Q: What does r2SCAN give for LaRhPdAs2 in P4/nmm?
A: The plasma frequency is 3.99 eV, the rms Fermi velocity ⟨v_F²⟩^(1/2) is 5.47 ×10⁵ m/s, the ρ_0 × λ is 17.9 ×10⁻¹⁶ Ω m², the lowest free-carrier plasma energy is 2.46 eV, the largest principal plasma frequency is 4.56 eV and the ρ × λ (best axis) is 13.7 ×10⁻¹⁶ Ω m².